Be$_4$OTe$_3$ (Amm2) by TM → reflectance at 589 nm 24.64 %, refractive index at 589 nm 2.955, extinction coefficient at 589 nm 0.203, refractive index at 193 nm 1.977, extinction coefficient at 193 nm 2.575
ClSeY (F$\bar{4}$3m) by G0W0+BSE → reflectance at 589 nm 18.82 %, refractive index at 589 nm 2.533